Calculated properties

r2SCAN meta-GGA run on Tl2CdSnTe4 (space group I-42m, no. 121) finished: electronic permittivity = 11.73